At the r2SCAN + Landauer transport level, the Σ11 (332)[1-10] symmetric tilt grain boundary in bcc Mo (remark: this method missed its lab check; may not be converged) shows a specific resistance of 0.916 fΩ m², a mean electron reflection probability of 52.4 % and a Landauer conductance per area of 0.5724 ×10¹⁵ S/m². At the r2SCAN + Landauer transport level, the Σ67 (972)[-111] symmetric tilt grain boundary in fcc Ir (remark: this method missed its lab check; may not be converged) shows a specific resistance of 0.485 fΩ m², a mean electron reflection probability of 49.4 % and a Landauer conductance per area of 1.019 ×10¹⁵ S/m². According to PBEsol + Landauer transport, the Σ21 (541)[-111] symmetric tilt grain boundary in bcc W (remark: the same calculation in r2SCAN missed its lab check) has a specific resistance of 1.19 fΩ m², a mean electron reflection probability of 51.7 % and a Landauer conductance per area of 0.4353 ×10¹⁵ S/m². At the PBEsol + Landauer transport level, the Σ5 (670)/(9-20)[001] asymmetric tilt grain boundary in fcc Cu (remark: the same calculation in r2SCAN missed its lab check) shows a specific resistance of 0.194 fΩ m², a mean electron reflection probability (incident from the (670) grain) of 19.6 %, a mean electron reflection probability (incident from the (9-20) grain) of 17.0 % and a Landauer conductance per area of 0.9433 ×10¹⁵ S/m². According to PBEsol + Landauer transport, hcp Ru (22-45)[1-100] symmetric tilt boundary (remark: the same calculation in r2SCAN missed its lab check) has a specific resistance of 0.602 fΩ m², a mean electron reflection probability of 50.7 % and a Landauer conductance per area of 0.8430 ×10¹⁵ S/m². According to PBEsol + Landauer transport, the Σ7 (321)[-111] symmetric tilt grain boundary in L12 Al3Sc (remark: the same calculation in r2SCAN missed its lab check on pure metals' clean boundaries) has a specific resistance of 1.83 fΩ m², a mean electron reflection probability of 50.9 % and a Landauer conductance per area of 0.2784 ×10¹⁵ S/m². According to PBEsol + Landauer transport, the asymmetric 48.9° grain boundary (1 -4 0)/(-10 -2 7) (Σ51) in bcc Ta (remark: the same calculation in r2SCAN missed its lab check; a lower structure may exist; may depend on the cell's size; a form of nearly equal energy has another resistance) has a specific resistance of 1.05 fΩ m², a mean electron reflection probability (incident from the (1 -4 0) grain) of 65.7 %, a mean electron reflection probability (incident from the (-10 -2 7) grain) of 64.9 % and a Landauer conductance per area of 0.6208 ×10¹⁵ S/m². At the LAK + Landauer transport level, the hcp Ru(0001) / 7.2 Cl atoms per nm² / CsCl-type RuAl(110) junction (lowest layer listed first, 15 and 8 surface cells matched, strain within 2%, close-packed rows parallel) (remark: the same calculation in r2SCAN missed its lab check on sharp joins of pure metals; an idealized interface; a lower structure may exist) shows a specific resistance of 2.89 fΩ m², a mean electron reflection probability (incident from the lower Ru) of 83.2 %, a mean electron reflection probability (incident from the upper RuAl) of 79.1 % and a Landauer conductance per area of 0.2809 ×10¹⁵ S/m².